DFT results

HSE06 gives Ge6AsNO8F6 (space group R3, No. 146) (remark: doubtful: it includes the strain energy of another functional's geometry) an energy of mixing ΔE_mix (reference states: Ge3NO4F3 and Ge3AsO4F3, both in space group R3) of 14.86 meV atom⁻¹.